DFT results

r2SCAN meta-GGA run on HfZrO4 (space group P21), interstitial N, an ordered alloy finished: Bader charge of the N atom (defect charge +2) = 0.10 e
r2SCAN meta-GGA run on ordered Ga₀.₂₅Al₀.₇₅P (space group P4̄3m), Nᵢ, ordered phase of the alloy finished: Bader charge of the N atom (defect charge +2) = -2.09 e, Bader charge of the N atom (defect charge 0) = -2.27 e, Bader charge of the N atom (defect charge -1) = -2.23 e
r2SCAN meta-GGA run on ordered In₀.₂₅Al₀.₇₅P (space group P4̄3m), Nᵢ, ordered phase of the alloy finished: Bader charge of the N atom (defect charge +2) = -2.10 e, Bader charge of the N atom (defect charge +1) = -2.17 e, Bader charge of the N atom (defect charge 0) = -2.26 e, Bader charge of the N atom (defect charge -1) = -2.22 e
r2SCAN+rVV10 run on adsorbate-free InP(110), reaction N (adatom) + P (top layer) → N (top layer) + P (adatom) (incorporation of an adatom), A = 1.47 nm² per surface cell (remark: includes a rearrangement of the surface) finished: Bader charge of the N atom (in the top layer) = -1.44 e
r2SCAN meta-GGA run on B-Nb₂O₅ (space group C2/c), Nᵢ (remark: this charge state isn't settled) finished: Bader charge of the N atom (defect charge +3) = 0.60 e, Bader charge of the N atom (defect charge 0) = -0.42 e, Bader charge of the N atom (defect charge -1) = -0.64 e, Bader charge of the N atom (defect charge -3) = -1.36 e